Task: estimate the r²SCAN+rVV10 result for Ti5Os8Sn3 (No. 221).
Answer: G 143 GPa and tensile modulus 364 GPa

Q: What does HSE give for Li2Ba6NF11 (No. 164)?
A: The calculated minimum direct band gap is 2.80 eV and the bandgap calculated with spin–orbit coupling (SOC) is 2.74 eV.

Q: What does r²SCAN+rVV10 give for NaTlTa2O7 (No. 74)?
A: The D_calc is 8.26 g/cm³, the energy relative to competing phases is 0 meV/atom and the cohesive energy Ec is 6.19 eV/atom.

Q: What does HSE give for Lu2HgO4 (C2/m)?
A: The calculated band gap is 3.55 eV.